First-principles data

- AlB3N4 [Pmm2], at 4.5 GPa: GLLB-SC (remark: doubtful) hole mass (harmonic mean over directions) 1.156 m_e
- trigonal selenium [P3121, #152], +2% axial strain in the [11-20] direction: PBE+D3(BJ) hole mass (harmonic mean over directions) 0.240 m_e, energy relative to the unstrained cell 0.540 meV/atom, uniaxial stress, positive in tension 0.382 GPa [experimental value: unstrained Se (trigonal, P3121): hole mass 1.4 m_e (density-of-states)]
- Zn2SSe [P3m1]: PBE+D3 hole mass (harmonic mean over directions) 0.319 m_e
- tetragonal As3 Na5 Sr2 [I4/mmm, #139]: GGA-PBE (remark: doubtful: the gap is so narrow that the bands may be inverted) hole mass (harmonic mean over directions) 0.751 m_e
- monoclinic Li4 O6 Ta1 Y1 [C2, #5], +2.4% [100] uniaxial strain, lateral dimensions fixed: GGA-PBEsol hole mass (harmonic mean over directions) 1.701 m_e, energy relative to the unstrained cell 2.142 meV/atom, uniaxial stress, positive in tension 3.262 GPa
- orthorhombic Al1 Ga1 In1 P3 [Imm2, #44], (001) in-plane biaxial strain of +3%: revPBE hole mass (harmonic mean over directions) 0.236 m_e, energy relative to the unstrained cell 13.23 meV/atom, mean in-plane stress, positive in tension 3.019 GPa
- monoclinic Al2 Ga1 In1 N4 [Cm, #8], (001) in-plane biaxial strain of +1%: GGA-PBEsol hole mass (harmonic mean over directions) 0.764 m_e, energy relative to the unstrained cell 2.216 meV/atom, mean in-plane stress, positive in tension 3.074 GPa
- cubic Cs2 F6 Pb1 [Fm-3m, #225]: r²SCAN (remark: doubtful) hole mass (harmonic mean over directions) 6.059 m_e
- orthorhombic C1 O6 Si2 [C222, #21]: GGA-PBEsol (remark: doubtful) hole mass (harmonic mean over directions) 2.368 m_e
- trigonal Ga2 In2 S1 Se3 [P3m1, #156], (0001) in-plane biaxial strain of -2%: GGA-PBEsol hole mass (harmonic mean over directions) 0.412 m_e
- tetragonal ordered Zr0.5Hf0.5O2 [P-4m2, #115]: GGA-PBE (remark: doubtful) hole mass (harmonic mean over directions) 1.542 m_e
- orthorhombic Hf1 O4 Sn1 [Cmmm, #65]: TASK hole mass (harmonic mean over directions) 1.777 m_e
- hexagonal ordered W0.5Mo0.5S2 [P-6m2, #187]: PBE+rVV10L hole mass (harmonic mean over directions) 0.794 m_e
- triclinic Ge2 O5 Sr1 [P-1, #2]: DFT-LDA (remark: doubtful) hole mass (harmonic mean over directions) 2.653 m_e
- tetragonal Ge1 N8 Si3 Zn4 [P-4, #81]: r²SCAN hole mass (harmonic mean over directions) 1.315 m_e
- rhombohedral In2 S3 Sb2 Se3 [R3m, #160], at p = 1 GPa: optB88-vdW hole mass (harmonic mean over directions) 0.550 m_e